DFT results

formula  symmetry  theory  remark  energy of mixing from CsRbLi2Br4 and CsRbLi2Cl4 in the Amm2 structure [meV/atom]
CsRbLi2Br3Cl  Amm2, no. 38  WC  doubtful: it includes the strain energy of another functional's geometry  8.029